Task: estimate the B2GP-PLYP-D3(BJ)//ωB97X-D3(BJ) result for the gas-phase dissociative ionization e⁻ + Nb(vinyl)F4 → NbF4⁺ + C2H3 + 2 e⁻ (remark: not checked against measurements).
Answer: thermochemical onset at 0 K 10.96 eV

Task: estimate the B2GP-PLYP-D3(BJ)//ωB97X-D3(BJ) result for dissociative attachment of an electron to the isolated 1:1 pyridine adduct of SiH$_2$ to give the SiH$_2$⁻ anion and free pyridine (py: pyridine) (remark: not checked against measurements).
Answer: thermochemical onset at 0 K 0.30 eV

Q: What does B2GP-PLYP-D3(BJ)//ωB97X-D3(BJ) give for the gas-phase ion-pair dissociation e⁻ + PF$_2$Cl → PFCl⁺ + F⁻ + e⁻ (remark: not checked against measurements)?
A: The thermochemical onset at 0 K is 10.57 eV.

Q: What does B2GP-PLYP-D3(BJ)//ωB97X-D3(BJ) give for the gas-phase dissociative ionization e⁻ + Fe(C4H6)(CO)2 → Fe(CO)2⁺ + 1,3-C4H6 + 2 e⁻ (ligand: butadiene) (remark: not checked against measurements; a ground state's spin is unsure; spin-contaminated)?
A: The thermochemical onset at 0 K is 8.32 eV.

Task: estimate the r²SCAN-D4//ωB97X-D3(BJ) result for the gas-phase dissociative electron attachment e⁻ + SeCl(NMe2) → Se(NMe2) + Cl⁻ (remark: not checked against measurements).
Answer: thermochemical onset at 0 K -1.00 eV

Task: estimate the B2GP-PLYP-D3(BJ)//ωB97X-D3(BJ) result for dissociative electron capture by gaseous CF$_3$SF$_5$ to form atomic fluorine and SF$_5$CF$_2$⁻ (a loose cluster of fragments) (parent molecule: trifluoromethylsulfur pentafluoride) (remark: not checked against measurements).
Answer: thermochemical onset at 0 K 2.14 eV

Task: estimate the r²SCAN-D4//ωB97X-D3(BJ) result for the gas-phase dipolar dissociation e⁻ + AsH → As⁺ + H⁻ + e⁻ (remark: not checked against measurements; an atom's spin-orbit lowering may be too small).
Answer: thermochemical onset at 0 K 12.12 eV

Task: estimate the PBE0-D3(BJ)//ωB97X-D3(BJ) result for the gas-phase ion-pair dissociation e⁻ + SiH$_3$I → SiH$_3$⁺ + I⁻ + e⁻ (remark: not checked against measurements).
Answer: thermochemical onset at 0 K 8.36 eV

Task: estimate the PBE0-D3(BJ)//ωB97X-D3(BJ) result for the gas-phase dissociative ionization e⁻ + InMe(dmae) → In(dmae)⁺ + CH3 + 2 e⁻ (dmae: 2-dimethylaminoethoxo) (remark: not checked against measurements).
Answer: thermochemical onset at 0 K 8.25 eV

Q: What does r²SCAN-D4//ωB97X-D3(BJ) give for the gas-phase dissociative ionization e⁻ + PdCp(OH) → Pd(OH) + Cp⁺ + 2 e⁻ (remark: not checked against measurements; a ground state's spin is unsure)?
A: The thermochemical onset at 0 K is 10.77 eV.

Task: estimate the CCSD(T)//ωB97X-D3(BJ) result for dissociative ionization of gas-phase SiHBrI by electron impact to give SiHI⁺ + Br + 2e⁻ (remark: not checked against measurements).
Answer: thermochemical onset at 0 K 11.33 eV

Q: What does r²SCAN-D4//ωB97X-D3(BJ) give for the reaction CH$_2$F(g) + e⁻ → CH$_2$⁻(g) + F(g) (remark: not checked against measurements)?
A: The thermochemical onset at 0 K is 4.55 eV.

Task: estimate the r²SCAN-D4//ωB97X-D3(BJ) result for the gas-phase dissociative electron attachment e⁻ + Rh(hfac)(C2H4) → Rh(C2H4) + hfac⁻ (hfac: hexafluoroacetylacetonato) (remark: not checked against measurements).
Answer: thermochemical onset at 0 K -0.05 eV

Q: What does PBE0-D3(BJ)//ωB97X-D3(BJ) give for the gas-phase ion-pair formation e⁻ + GaF3(OMe2) → GaF3⁻ + Me2O⁺ + e⁻ (remark: not checked against measurements)?
A: The thermochemical onset at 0 K is 8.94 eV.

Q: What does ωB97M-V//ωB97X-D3(BJ) give for the gas-phase dissociative electron attachment e⁻ + SiMe2(NH2)2 → SiMe(NH2)2⁻ + CH3 (remark: not checked against measurements)?
A: The thermochemical onset at 0 K is 3.21 eV.

Task: estimate the CCSD(T)//ωB97X-D3(BJ) result for the gas-phase ion-pair dissociation e⁻ + HfCl$_2$(OH)$_2$ → HfCl(OH)$_2$⁺ + Cl⁻ + e⁻ (remark: not checked against measurements).
Answer: thermochemical onset at 0 K 8.69 eV